Computed values

| formula | symmetry | method | surface energy σ [J m-2] |
|---|---|---|---|
| orthorhombic WVTa(101) surface | Imma | r²SCAN | 3.59 |